Calculated properties

At the DD-RSH-CAM level, H in an interstitial position (Hᵢ) in orthorhombic SrAl₂Se₄ (space group #66) shows a (+/-) CTL above the VBM of 2.52 eV and a (+/-) CTL below the CBM of 2.25 eV.
According to r2SCAN+rVV10 with HSE06 band edges, a S-on-Se antisite (S_Se) in orthorhombic Sb₄Se₃S₃ (space group #26) (site 2a at 0 0.38 0.53, in the growth that favours it most) (remark: further charges may be stable) has a formation energy ΔEf with the Fermi level at the center of the bandgap of 0.01 eV.
At the r2SCAN with HSE06 band edges level, Zn at the Mg position (Zn_Mg) in antifluorite magnesium silicide (in the growth that favours it most) shows a formation energy E_f of the defect with charge 0 for a Fermi level at the top of the valence band of 0.46 eV.
According to r²SCAN, a neutral missing B atom (v_B) in tetragonal La₃Ni₂B₂N₃ (space group #139) (B-rich) has a defect formation enthalpy ΔHf of 2.24 eV.